DFT results

DFT-PBE gives a $\mathrm{V_{Zr}}^{×}$ center in ZrGeTe$_4$ (Cmc2$_1$) (relative to the pure elements, supercell of 36 atoms) a formation energy of 4.58 eV.
PBE+D3(BJ) predicts that the (100) surface of AgAl3 (C2/m) (4.8 Å film) (remark: doubtful: the k-mesh, or the interpolation on it, may be too coarse) has a density of states within about 0.2 eV of the Fermi energy of 0.603 states/eV per atom.
optB88-vdW predicts that a nanosheet of MoSSe (Imm2) (2L) (remark: doubtful) has an electron effective mass of 0.60 m0.
PET-MAD-S 1.6 (machine-learned potential) predicts that Ag$_3$Br$_2$I (I4/mmm) has an incompressibility of 41 GPa.
DFT (LDA) predicts that Cl substituting for Se in Zn2TeSe (P-4m2) (1 in 8) (remark: doubtful: it includes the strain energy of another functional's geometry) has a substitutional energy of 0.94 eV.
DFT (LDA) gives the (110) facet of zinc-blende CdO (7.1 Å slab) a surface energy σ of 0.97 J/m2. Measurements on CdO (Fm-3m) find a mean surface energy of 0.5 J/m² (rough surface enthalpy from heat of dissolution of powder, heat of solution calorimetry).
DFT-r2SCAN predicts that a $\mathrm{V_{Ru}}^{×}$ center (next to 8 Al and 2 Co) in Ru$_2$CoCuAl$_8$ (P4/mmm) (supercell of 24 atoms) has a density of states within about 0.4 eV of the Fermi energy of 0.362 states/eV per atom.
DFT-PBE gives the (110) facet of zinc-blende GaN (F-43m) (9.7 Å slab) an avg. NN distance r$_{NN}$ of 1.925 Å, a film thickness (nucleus to nucleus) of 8.108 Å and a shortest nearest-neighbor distance of 1.862 Å.
vdW-DF gives the (110) surface of SrZn2N2 (P2/m) (10.2 Å film) an E$_{vac}$ − E$_{VBM}$ of 2.60 eV.
DFT (LDA) predicts that Ga$_2$Al$_2$As$_3$Sb (R3m) (remark: doubtful: it includes the strain energy of another functional's geometry) has a formation energy per atom of -0.29 eV atom⁻¹.
vdW-DF-cx predicts that the (10-10) facet of Hf$_2$InC MAX phase (14.4 Å slab) has a density of states within about 0.2 eV of the Fermi energy of 0.506 states/eV per atom.
DFT-r2SCAN predicts that Ti$_2$SiGeO$_8$ (Immm) has a calculated width of the largest electronic gap close to E$_F$ of 1.621 eV and a calculated energy gap between occupied and unoccupied states of 1.621 eV.